With r²SCAN+rVV10, we obtain for a surface Rh atom (bonded to 9 Rh, and to N of the adsorbate; 0.1 Å above the adsorbate-free surface's top heavy atom; one of 2 alike) beside the adsorbed product of the step SiMe3(NMe2) → SiMe3* + NMe2* on clean Rh(111) (coverage 1.01 per nm²) (remark: the product may have lower forms) a shortest Rh–Rh bond of 2.61 Å, a longest Rh–Rh bond length of 2.77 Å and a r(Rh_surf–N_ads) of 2.09 Å.